DFT results

rhombohedral K₂TeCl₃Br₃ (space group R3m, rhombohedral)
functional: PET-OMAD-S+D3(BJ) (machine-learned potential)
E_f: -1.33 eV per atom

rhombohedral WV₆N₇ (space group R-3, rhombohedral)
functional: rev-vdW-DF2
electronic density of states near the Fermi level (within about 0.4 eV): 0.704 states/eV per atom

rhombohedral CrPC (space group R-3m, rhombohedral), at 3 GPa
functional: rev-vdW-DF2
electronic density of states near the Fermi level (within about 0.2 eV): 0.671 states/eV per atom

hexagonal MoC (space group P6₃/mmc, hexagonal)
functional: rev-vdW-DF2
electronic density of states near the Fermi level (within about 0.2 eV): 0.378 states/eV per atom
mean magnitude of the group velocity on the Fermi surface: 3.804 10⁵ m/s

HfPtSi (space group Pnma), +1.2% biaxial strain in the (001) plane
functional: PET-MAD-S 1.6 (machine-learned potential)
E_strain: 4.204 meV atom⁻¹
mean in-plane stress (negative in compression): 3.446 GPa

trigonal CoZnOS (space group P3m1, trigonal), +2.4% biaxial strain in the (0001) plane
functional: GGA-PBEsol
electronic density of states near the Fermi level (within about 0.2 eV): 0.703 states/eV per atom
mean magnitude of the group velocity on the Fermi surface: 1.190 10⁵ m/s
spin polarization near E_F: -93.82 %
largest local spin magnetic moment μ_spin: 2.449 μB
E_strain: 7.572 meV atom⁻¹
mean in-plane stress (negative in compression): 3.424 GPa

trigonal ordered Sn₀.₂Si₀.₈C (space group P3m1, trigonal), +1.6% biaxial strain in the (0001) plane
functional: LDA
lowest Γ-point phonon frequency excluding acoustic modes (imaginary reported as negative): 111.4 1/cm

Nb2AsP (space group Imm2), +0.5% uniaxial strain along [100]
functional: GGA-PBE
E_strain: 0.302 meV atom⁻¹
uniaxial stress (+ tensile, − compressive): 1.085 GPa